Simulation summary

When the (210) face of Al3GaN4 (P-43m) (top layer Ga (out of GaAl), then a half layer of N, a half layer of Al and 2 N, from the bulk band edges) is calculated with DFT-HSE06, the E_vac − E_CBM is 1.11 eV.

We ran DD-RSH-CAM on an Al atom occupying a Ge lattice site in rutile GeO2 (P4_2/mnm) (remark: further charges may be stable) and found that its ZPL energy for electron capture by the 0 charge state is 3.71 eV, its relaxation energy E_rel (electron capture, initial charge 0) is 1.56 eV, its average vibrational quantum for electron capture by a centre of charge 0 is 63 meV, its lower bound to the Huang-Rhys S factor for electron capture at a centre in charge state 0 is 24.7, its configuration-coordinate crossing-point barrier for electron capture by the 0 charge state is 0.74 eV and its photoluminescence peak energy for radiative recombination of a conduction-band electron with the defect in charge state 0 is 2.15 eV.